Calculated properties

crystal & case & method & remark & Gibbs energy of reaction at 25 °C [kJ/mol] \\
\hline
aqueous-phase reaction between SiF$_{2}$(CH$_{3}$)(OSiH$_{3}$) and H$_{2}$O forming SiF$_{2}$(OH)(CH$_{3}$) and SiH$_{3}$(OH) & undissociated molecules at 1 mol/L in pure water, no explicit solvent & DLPNO-CCSD(T)/CBS//B3LYP-D4 plus ωB97M-V/SMD solvation & checked against only a few measurements & 6.8 \\